Computed values

Calculations on orthorhombic ordered Mg0.4Zn0.6O (No. 44) (+3.6% biaxial strain in the (010) plane, other dimensions held) with MACE-MPA-0 (machine-learned potential) yield a strain energy of 25.78 meV/atom and a mean in-plane stress (negative in compression) of 8.469 GPa.
With CHGNet 0.3.0 (machine-learned potential), we obtain for delta2-molybdenum mononitride (-0.75% biaxial strain in the (11-20) plane) a strain energy of 1.657 meV/atom and a mean in-plane stress (negative in compression) of -3.015 GPa.